First-principles data

binary-encounter-Bethe (BEB) theory on Hartree-Fock orbitals with an ωB97M-V threshold gives gaseous NiCl2(cod) (name: dichloro(1,5-cyclooctadiene)nickel) (remark: not checked against measurements; Hartree-Fock's electronic state may differ from DFT's) a total electron-impact ionization cross section at 10 eV of 0.0976 Å², a total electron-impact ionization cross section at 12 eV of 0.878 Å², a total electron-impact ionization cross section at 15 eV of 3.58 Å², a total electron-impact ionization cross section at 20 eV of 9.04 Å², a total electron-impact ionization cross section at 30 eV of 17.3 Å² and a total electron-impact ionization cross section at 50 eV of 24.7 Å². LAK gives 1T-Nb2CS2 (after r2SCAN structural relaxation) (remark: without dispersion, so weakly bound layers or chains may lie too far apart) a G/A (ballistic) across (0001) of 0.0820 ×10¹⁵ S/m², a G/A (ballistic) across (10-10) of 0.480 ×10¹⁵ S/m², a G/A (ballistic) across (11-20) of 0.488 ×10¹⁵ S/m² and a G/A (ballistic) across (10-11) of 0.459 ×10¹⁵ S/m². detailed balance with unit sticking on rev-vdW-DF2 gives CO2_ads on ruthenium (10-15) (remark: this method missed its lab check on binding energies) a log10(k_des/s⁻¹) at 200 °C of 3.8, a log10(k_des/s⁻¹) at 300 °C of 6.0 and a log10(k_des/s⁻¹) at 400 °C of 7.5. PBEsol Born charges gives the cell's unreacted Ge-H bonds (2, held in place) around the step Si-H* + Hf(NMe2)4 → Si-Hf(NMe2)3* + HNMe2 on hydrogen-covered (100) face of Si0.5Ge0.5 (2×1 phase, one H bound to each dimer atom) (computational cell 1.2 nm² in area) (remark: not checked against measurements; one random arrangement of the alloy; rough, from few k-points) a sum of the infrared intensities of their stretching vibrations before the step, for light polarized along the surface normal of 49 km/mol. optB88-vdW//rev-vdW-DF2 predicts that the reaction AlCpI2* → AlCpI* + I* on Al/Co-terminated CoAl(110) (remark: the same calculation in rev-vdW-DF2 missed its lab check; a bond is so stretched that an adsorbate may be little more than its pieces; close to its periodic image, so may depend on the cell's size; the barrier may be far too high, as the path may not begin at the reactant's lowest pose; no saddle was found on the path) has a peak energy of the proposed reaction pathway with respect to the adsorbed reactant of 0.48 eV. B2GP-PLYP-D3(BJ)//ωB97X-D3(BJ) gives gaseous W(O)Me (name: methyloxotungsten) (remark: not checked against measurements) a vertical IP of 7.86 eV, an adiabatic ionization potential of 7.37 eV, an EA (vertical) of 1.28 eV, an adiabatic electron affinity (AEA) of 1.33 eV and an anion VDE of 1.33 eV. r2SCAN+rVV10 with HSE06 band edges gives a magnesium interstitial in InAs (growth conditions chosen to minimise the dopant's formation energy, Mg chemical potential -0.82 eV referenced to the element) (remark: a lower state may be missing; not checked against measurements) a formation energy at the VBM for charge state +2 of -0.11 eV and a defect formation energy E^f for a mid-gap Fermi level of 0.32 eV. rev-vdW-DF2//r2SCAN+rVV10 predicts that the reaction [CH3O3S]* + Ru(tmm)(CO)3 → [CH3O3S]Ru(tmm)(CO)2* + CO (Ru(tmm)(CO)3 = tricarbonyl(trimethylenemethane)ruthenium) at a full inhibitor layer of methanesulfonic acid (bound by MeSO3H + OH* → CH3SO3* + H2O; 3.4 per nm²) on amorphous SiO2 surface bearing 4.1 OH groups per nm² (1.45 nm² of surface per supercell) (remark: not checked against measurements; one patch of a glass that a learned potential made; the slab has a lower form) has a reaction energy from the separated reactants to the adsorbed products of 1.44 eV and a reaction energy to the fully separated products, referenced to the separated reactants of 1.60 eV.